Calculated properties

* the aqueous cleavage of the Si-H bond of Si(OSiH3)3-H (a cluster model of silicon's native oxide) by H3PO4, 3 further explicit waters, etchant at 1 mol/L, associative path: ωB97M-V/SMD//B3LYP-D4 (remark: this method missed its lab check) E_el(adduct intermediate) − E_el(separated reactants) -12.4 kJ/mol
* the aqueous cleavage of the Si-Si bond of Si(OH)3-SiH3 (a cluster model of silicon) by HF2⁻, 6 further explicit waters, etchant at 1 mol/L, associative path: ωB97M-V/SMD//B3LYP-D4 (remark: this method missed its lab check) E_el(adduct intermediate) − E_el(separated reactants) -28.6 kJ/mol